DFT results

Crystal	Space group	Theory	Remark	Average electronic part of the relative permittivity	Polarization-averaged long-wavelength refractive index
YSc4AlN6	Cm	DFT (PBE)	doubtful	10.41	3.226
rhombohedral InGaO3 (indium gallium oxide)	R3c	DFT (PBE)	-	4.935	2.221